First-principles data

ordered Si₀.₅Sn₀.₅ (P3̄m1) / GW (G0W0 from r²SCAN) (remark: doubtful) / computed band gap: 0.77 eV
Co₄PtGe₄ (I4/mmm) / DFT (PBEsol) / volume: 12.7 Å³/atom